Calculated properties

ScNiAl (space group P31m), Ga_{Al}, substitution level 1/9
functional: r2SCAN meta-GGA
remark: doubtful: the cell's symmetry or starting geometry may have kept it from a lower structure
D(E) averaged from about 0.4 eV below to about 0.4 eV above E_F: 0.668 states/eV per atom

TaNbP₂ (space group Pc), (010) surface plane, film thickness 4.7 Å
functional: HSE06 hybrid DFT
theoretical electronic band gap: 0.00 eV

CrRuIrGa, film, in (110) orientation,, roughly 10 angstroms thick
functional: r2SCAN meta-GGA
remark: not the ground state
magnetic moment: 0.59 Bohr magnetons per atom

OsSi₂ (osmium disilicide) (space group Cmce), Mn_{Os} (site 2 of 2), substitution level 1/8
functional: BEEF-vdW
theoretical highest occupied to lowest unoccupied eigenvalue gap: 0.250 eV

tetragonal barium yttrium tantalate, Ca_{Y}, substitution level 1/4
functional: r2SCAN meta-GGA
lattice parameter a: 5.975 angstrom
cell length c: 8.497 angstrom
average of the 6 shortest interatomic distances from the doping site: 2.287 angstrom
per-atom volume change ΔV/V_0: 0.529 %

InGaSeTe (space group P6₃mc), Cd_{In}, substitution level 1/8
functional: r2SCAN+D3(BJ)
remark: doubtful: the moment doesn't fit the electron count, so bands are partly filled on this k-mesh
total magnetic moment per cell: 0.556 μ_B
largest local spin magnetic moment μ_spin: 0.034 μ_B

HgZn₇S₆Se₂ (space group P3m1), v_{Se}× (site 2 of 2), 48-atom supercell, referenced to the pure elements
functional: mBEEF
remark: doubtful: it includes the strain energy of another functional's geometry
E_form: 3.48 eV

CdBe₂S₃ (space group Cc)
functional: r2SCAN meta-GGA
hole conductivity effective mass (directional harmonic mean): 0.616 m_e

Pd5CuIn4 (space group P4/mmm)
functional: PET-MAD-S 1.6 (machine-learned potential)
B_0: 120 GPa

ZnAl5 (space group P2/m)
functional: vdW-DF-cx
D(E) averaged from about 0.4 eV below to about 0.4 eV above E_F: 0.356 states/eV per atom

CaLa₃Se₄ (space group Pm3̄m), v_{Ca}×, 32-atom supercell, referenced to the pure elements
functional: r2SCAN meta-GGA
E_form: 1.34 eV

Lu₂Te₃ (lutetium(III) telluride) (space group R3̄), (112̄0) surface plane, film thickness 11.0 Å
functional: HSE06 hybrid DFT
theoretical electronic band gap: 1.80 eV

Sc2Se3 (space group C2/c), neutral Sc vacancy (site 1 of 2), 30-atom cell, Se-rich
functional: r2SCAN meta-GGA
E_form: 2.70 eV

Cu2P (space group Fm-3m), (111) surface, 6.2 Å film
functional: TM
workfunction: 5.07 eV

NaBi2 (space group Fd-3m), Pb substituting for Bi, 1 in 16
functional: DFT-LDA
remark: doubtful
energy of substitution: 0.25 eV

Ti2Mn3Te4 (space group Cm)
functional: MACE-MPA-0 (machine-learned potential)
G_VRH: 22.94 GPa
modulus of elasticity (Hill average): 58.14 GPa
highest phonon frequency at q = 0 for the cell used in the calculation: 211.4 cm-1
mixing energy relative to Ti₅Te₄ and Mn₅Te₄ in the I4/m structure: -27.95 meV atom⁻¹
ν_VRH: 0.267
longitudinal acoustic velocity (polycrystalline average): 3.325 km s⁻¹